Calculated properties

1. MoN2(10-10) surface (space group P-6m2), terminated by Mo over 2 N, from the bulk band edges: HSE06 ionization energy 4.74 eV
2. SrMg3SiN4 (space group I41/a), self-trapped hole: r²SCAN trapping energy 0.16 eV, level above valence band 0.71 eV, distortion energy 0.55 eV
3. Ti2GaC0.75N0.25 (space group P63/mmc), random alloy: r²SCAN mixing energy -12.0 meV/atom, interaction parameter -0.257 eV per shared site, density 5.50 g/cm³, volume above Vegard's law 0.0 %
4. ScPt2Si (space group Cmcm), (130) surface, ending in Si over Sc: r²SCAN tensile surface stress averaged over directions 1.6 N/m
5. Ca2Ge7O16 (space group P-4b2), Ca vacancy, in the growth that favours it most: r2SCAN with HSE06 band edges (remark: further charges may be stable) formation energy with Fermi level at valence band top (charge +4) 3.70 eV, formation energy with Fermi level at valence band top (charge +3) 3.44 eV, formation energy with Fermi level at valence band top (charge +2) 3.81 eV, formation energy with Fermi level at valence band top (charge +1) 4.58 eV, formation energy with Fermi level at valence band top (charge 0) 5.51 eV, formation energy with Fermi level at valence band top (charge -1) 6.45 eV
6. Li2Ta4O11(01-12) surface (space group R-3c), terminated by half a plane of Li over O, from the bulk band edges: HSE06 ionization energy 9.42 eV
7. Tl2Cu2Hf3Se8(100) surface (space group C2/m), terminated by Se over Tl, from the bulk band edges: r2SCAN+rVV10 electron affinity 4.63 eV
8. BaMnF4 (space group Cmc2_1), v_F⁰ defect, 4a site (0, 0.46, 0.39), F-rich conditions: r2SCAN+U formation energy 5.98 eV